Calculated properties

Q: What does r2SCAN+rVV10 give for the reaction tBuCOOH → C5H9O2* + H* (by C-H scission; tBuCOOH = pivalic acid) on bare (111) face of copper (0.88 nm² surface unit cell)?
A: The Bader charge of the reacting Cu atom at the transition state is 0.17 e, the Bader charge of the reacting C atom at the transition state is -0.19 e and the Bader charge of the reacting H atom at the transition state is -0.12 e.

Task: estimate the r2SCAN+rVV10 result for the reaction BuSH → SBu* + H* (by S-H scission; BuSH = butanethiol) on Cu₂O(100) with bridging OH at an areal density of 5.6/nm², standing in for copper's native oxide (1.43 nm² surface unit cell).
Answer: Bader charge of the reacting Cu atom at the transition state 0.57 e, Bader charge of the reacting O atom at the transition state -1.18 e, Bader charge of the reacting S atom at the transition state -0.26 e and Bader charge of the reacting H atom at the transition state 0.27 e